DFT results

formula  space group  system  theory  remark  result
HfNiCuIn  F-43m, cubic  (001) in-plane biaxial strain of -3%, no out-of-plane cell relaxation  optB86b-vdW  -  N(E) within ~0.2 eV of EF 0.397 states/eV per atom; average electron speed at the Fermi level 4.423 10⁵ m/s; strain energy 29.40 meV atom⁻¹; mean in-plane stress (negative in compression) -10.78 GPa
MgTiZn  P4/nmm, tetragonal  constrained to the MgHfZn lattice  HSE06  -  N(E) within ~0.2 eV of EF 0.525 states/eV per atom
NiAuAl2  R3m, rhombohedral  -  LDA  -  N(E) within ~0.2 eV of EF 0.482 states/eV per atom; average electron speed at the Fermi level 5.326 10⁵ m/s
Heusler HfPd2Sn  Fm-3m  -0.8% biaxial strain in the (001) plane  HSE06  -  N(E) within ~0.2 eV of EF 0.303 states/eV per atom; average electron speed at the Fermi level 6.231 10⁵ m/s; strain energy 0.096 meV atom⁻¹; mean in-plane stress (negative in compression) -0.037 GPa
Cu3Au-type PtCu3  -  -  r2SCAN  -  N(E) within ~0.2 eV of EF 0.452 states/eV per atom; average electron speed at the Fermi level 5.937 10⁵ m/s
PdIn  P63/mmc, hexagonal  constrained to the AuIn lattice  MS2  -  N(E) within ~0.2 eV of EF 0.394 states/eV per atom; average electron speed at the Fermi level 8.416 10⁵ m/s
HfZr2Cu  P4/mmm, tetragonal  constrained to the HfZr2Ag lattice  r2SCAN  -  N(E) within ~0.2 eV of EF 0.787 states/eV per atom; average electron speed at the Fermi level 2.563 10⁵ m/s; ⟨ρλ⟩ (orientational average) 25.76 10⁻¹⁶ Ω m²; basal-plane resistivity scaling figure of merit (ρ0λ) 22.55 10⁻¹⁶ Ω m²
In3AlAs3N  R3m, rhombohedral  -  LDA  -  N(E) within ~0.2 eV of EF 0.085 states/eV per atom
γ′-TiNi3  -  -  GAM  -  N(E) within ~0.2 eV of EF 0.611 states/eV per atom; average electron speed at the Fermi level 1.704 10⁵ m/s; G_VRH 98.50 GPa; polycrystalline Young's modulus (Hill) 245.8 GPa; elastic constant C11 246.7 GPa; elastic constant C12 120.2 GPa
MgZrZn  P4/nmm, tetragonal  -  SCAN  -  N(E) within ~0.2 eV of EF 0.546 states/eV per atom
Zr2Pd3Si  R-3m  -  HSE06  -  N(E) within ~0.2 eV of EF 1.089 states/eV per atom
TiPt5  Cmmm, orthorhombic  -  vdW-DF-C09  -  N(E) within ~0.2 eV of EF 0.813 states/eV per atom
WMo2  P4/nmm, tetragonal  -  LDA  doubtful  N(E) within ~0.2 eV of EF 0.578 states/eV per atom
NbAu2  P6/mmm, hexagonal  -  WC  -  N(E) within ~0.2 eV of EF 0.322 states/eV per atom; average electron speed at the Fermi level 6.020 10⁵ m/s
Cu2MnSnSSe3  Cm, monoclinic  -  r2SCAN  -  N(E) within ~0.2 eV of EF 0.035 states/eV per atom; spin polarization near the Fermi level 61.88 %; largest atomic spin magnetic moment 4.328 Bohr magnetons
TaPt  P4/mmm, tetragonal  -  PBEsol+SOC  -  N(E) within ~0.2 eV of EF 0.565 states/eV per atom; average electron speed at the Fermi level 6.143 10⁵ m/s
Y2AsTe  R-3m, rhombohedral  -  PBEsol  -  N(E) within ~0.2 eV of EF 0.369 states/eV per atom; average electron speed at the Fermi level 6.294 10⁵ m/s; G_VRH 45.34 GPa; polycrystalline Young's modulus (Hill) 113.0 GPa; elastic constant C11 132.8 GPa; elastic constant C12 36.81 GPa
PdAuO2  R-3m, rhombohedral  constrained to the PdGaO2 lattice  HSE06  -  N(E) within ~0.2 eV of EF 0.698 states/eV per atom; average electron speed at the Fermi level 3.667 10⁵ m/s
AgZnBiO4  I-4  -  r2SCAN  -  N(E) within ~0.2 eV of EF 0.298 states/eV per atom
InNiF6  R-3, rhombohedral  uniaxial strain ε = -1.5% along [0001]  N12  -  N(E) within ~0.2 eV of EF 0.517 states/eV per atom; spin polarization near the Fermi level 100 %; largest atomic spin magnetic moment 0.790 Bohr magnetons
NbTaSi2C4  P3m1, trigonal  [11-20] axis strained by -2.4%, remaining dimensions unchanged  BEEF-vdW  -  N(E) within ~0.2 eV of EF 0.400 states/eV per atom; strain energy 8.782 meV atom⁻¹; axial stress under uniaxial loading (tensile positive) -9.421 GPa
ordered InSb0.25As0.75  Pm-3m, cubic  -  LAK  -  N(E) within ~0.2 eV of EF 0.609 states/eV per atom
Sn2NbTe2  I4/mmm  -  r2SCAN+D3(BJ)  -  N(E) within ~0.2 eV of EF 0.540 states/eV per atom; G_VRH 27.60 GPa; polycrystalline Young's modulus (Hill) 69.23 GPa; elastic constant C11 125.9 GPa; elastic constant C12 35.96 GPa; elastic constant C13 18.27 GPa
Mg3Y2Sc  P4/mmm  -  mBEEF  -  N(E) within ~0.2 eV of EF 1.104 states/eV per atom